crystal & system & theory & Ge–F(leaving group) Wiberg bond index & IAO partial charge of the central Ge [e] & q$_{IAO}$(leaving F) [e] \\
\hline
first intermediate in the aqueous cleavage of the Ge-F bond of Ge(OH)3-F by H2O2 (keeping its O-O bond) & 3 further explicit waters, etchant at 1 mol/L, associative path; at this point: adduct & ωB97M-V/SMD//B3LYP-D4 & 0.55 & 1.79 & -0.62 \\
intermediate in the aqueous cleavage of the Ge-F bond of Ge(OH)3-F by H3PO4 & 3 further explicit waters, etchant at 1 mol/L, associative path; at this point: adduct & ωB97M-V/SMD//B3LYP-D4 & 0.50 & 1.79 & -0.64 \\